* NaCl-type GaN with 16.7% Be and 16.7% Hf substitution on the cation sublattice, cell and ions relaxed to zero stress, single Ga$_{32}$Be$_8$Hf$_8$N$_{48}$ SQS cell: DFT-LDA (remark: the same calculation in r2SCAN+rVV10 missed its lab check) relative energy (wurtzite phase = 0) 534.4 meV per formula unit
* zinc and germanium co-doped zinc blende AlN, 4.17 at.% Zn and 4.17 at.% Ge on the cation sublattice, cell and ions relaxed to zero stress, single Al$_{44}$Zn$_2$Ge$_2$N$_{48}$ SQS cell: GGA-PBEsol (remark: not checked against measurements) relative energy (wurtzite phase = 0) 46.4 meV per formula unit